Simulation summary

sodium bromate [P2_13, No. 198] by HSE06 hybrid DFT => calculated smallest direct gap 6.35 eV